First-principles data

We ran DFT-PBEsol on a (010) slab of gold sesquioxide in Fdd2 (6.4 Å film) and found that its E<sub>vac</sub> − E<sub>CBM</sub> is 6.42 eV.
When a (010) slab of copper silver sulfide in Cmcm (6.8 Å film) is calculated with DFT-PBE, the E<sub>vac</sub> − E<sub>CBM</sub> is 4.24 eV.